DFT results

Within LDA, lutetium on the yttrium site (Lu_Y) in YNi2Zn3 [#191] (1 in 6) is found to have a DOS within ~0.4 eV of EF of 0.595 states/eV per atom.
Within PBEsol, Ca5LaAg4Ga2 [#107] (far pair) is found to have a DOS within ~0.4 eV of EF of 0.661 states/eV per atom.
K substituting for Sr (site 2 of 2) in Sr3ScTa2O9 [P-3m1] (1 in 6) was studied in PBEsol, where its DOS within ~0.4 eV of EF equals 0.144 states/eV per atom.
Within AM05, antimony on the germanium site (Sb_Ge) in Zr4RhGe [#97] (1 in 4) is found to have a DOS within ~0.4 eV of EF of 1.041 states/eV per atom.
Zirconium on the hafnium site (Zr_Hf) in Hf2Fe3Al [#194] (1 in 12) was studied in r²SCAN, where its DOS within ~0.4 eV of EF equals 0.609 states/eV per atom, its electron spin polarization in an energy window around EF equals -11.97 %, its M_tot per cell equals 24.26 μB and its largest single-site spin moment (m_max) equals 2.122 μB.
Cl substituting for S in NbWSSe3 [Pmn21] (1 in 4) was studied in HSE06+D3(BJ), where its DOS within ~0.4 eV of EF equals 0.268 states/eV per atom.
As substituting for P in SrFe2P4 [I4/mmm] (1 in 16) was studied in HSE06, where its DOS within ~0.4 eV of EF equals 0.381 states/eV per atom.
Bismuth on the tin site (Bi_Sn) in TaSnSe2 [#187] (1 in 9) was studied in optB88-vdW, where its DOS within ~0.4 eV of EF equals 0.389 states/eV per atom.
Within r2SCAN+SOC, neutral antisite vanadium on the platinum sublattice in V2RhPt [#65] (32-atom cell) is found to have a DOS within ~0.4 eV of EF of 0.921 states/eV per atom.
A neutral Zr-on-Bi antisite in Zr10In3Bi3 [P-62m] (32-atom cell) was studied in r²SCAN, where its DOS within ~0.4 eV of EF equals 0.697 states/eV per atom.
Ir4Ni2Pd3 [#71] was studied in HSEsol, where its DOS within ~0.4 eV of EF equals 0.917 states/eV per atom and its ΔE_mix vs. I4/mmm Ir4Ni5 and I4/mmm Ir4Pd5 equals 32.66 meV atom⁻¹.
CaCoSi [#129] was studied in r²SCAN, where its DOS within ~0.4 eV of EF equals 0.530 states/eV per atom.
Within PBEsol, silver on the copper site (Ag_Cu) in CuSn2S4 [#141] (1 in 4) is found to have a DOS within ~0.4 eV of EF of 0.389 states/eV per atom.
Within PBEsol, CuMoO4-III (remark: not the ground state; doubtful: the moment doesn't fit the electron count, so bands are partly filled on this k-mesh) is found to have a DOS within ~0.4 eV of EF of 0.230 states/eV per atom, an electron spin polarization in an energy window around EF of -15.04 % and a largest single-site spin moment (m_max) of 0.535 μB.
Within mBEEF, hafnium on the tantalum site (Hf_Ta) (site 2 of 2) in Ta3Ti2VC6 [#2] (1 in 6) is found to have a DOS within ~0.4 eV of EF of 0.338 states/eV per atom.
The neutral platinum vacancy (V_Pt) (next to 4 Pt and 8 Zn) in RhPt5Zn6 [#10] (24-atom cell) was studied in LDA, where its DOS within ~0.4 eV of EF equals 0.281 states/eV per atom.
Within r2SCAN-L, thallium on the aluminum site (Tl_Al) in beta-Mn-type Mo3Al2C (1 in 8) is found to have a DOS within ~0.4 eV of EF of 0.661 states/eV per atom.
MgScZnIn [#216] was studied in PBEsol, where its DOS within ~0.4 eV of EF equals 0.413 states/eV per atom.
CaCu4Sb2 [#136] was studied in HSE06, where its DOS within ~0.4 eV of EF equals 0.166 states/eV per atom.
Cu2Si [P4/nmm] was studied in PBEsol, where its DOS within ~0.4 eV of EF equals 0.319 states/eV per atom.
The neutral phosphorus vacancy (V_P) in Ru3P2 [#164] (30-atom cell) was studied in HSEsol, where its DOS within ~0.4 eV of EF equals 0.427 states/eV per atom.
Within r²SCAN, CuPd5In2SnSb [Pm] is found to have a DOS within ~0.4 eV of EF of 0.402 states/eV per atom and a ΔE_mix vs. Pmm2 Cu6In2SnSb and Pmm2 Pd6In2SnSb of -20.55 meV atom⁻¹.
A neutral O interstitial in Zr3Ta5C8 [Cm] (48-atom cell) was studied in HISS, where its DOS within ~0.4 eV of EF equals 0.202 states/eV per atom.
Within r2SCAN+rVV10, neutral interstitial phosphorus (P_i) in PdMoP2 [#194] (32-atom cell) is found to have a DOS within ~0.4 eV of EF of 0.321 states/eV per atom.